First-principles data

RhPd2Pt2 in R-3m / r2SCAN meta-GGA / formation energy from the elements: -0.01 eV per atom
Sc4Ir2Zn in R-3m / r2SCAN meta-GGA / formation energy from the elements: -0.81 eV per atom
Pd4Pt2B in Fddd / r2SCAN meta-GGA / formation energy from the elements: -0.18 eV per atom
Y2PdIn in P4/mmm / r2SCAN meta-GGA / formation energy from the elements: -0.76 eV per atom
PbPuF6 in R-3m / r2SCAN meta-GGA / formation energy from the elements: -3.32 eV per atom
Ba4SrIn5Sn in P-6m2 / r2SCAN meta-GGA / formation energy from the elements: -0.63 eV per atom
6H-perovskite NaBa3Ir2O9 / r2SCAN meta-GGA / formation energy from the elements: -1.97 eV per atom
Y3AgZn2 in P4/mmm / r2SCAN meta-GGA / formation energy from the elements: -0.37 eV per atom
C32H40Cl4N2Pd in P-1 / r²SCAN+rVV10 / formation energy from the elements: -0.13 eV per atom
TbAlTeO6 in P312 / r2SCAN meta-GGA / formation energy from the elements: -2.60 eV per atom
Rb5CuAs2 in P6_3/mmc / r²SCAN+rVV10 / formation energy from the elements: -0.42 eV per atom
La2AgSn2 in P4/mbm / r2SCAN meta-GGA / formation energy from the elements: -0.68 eV per atom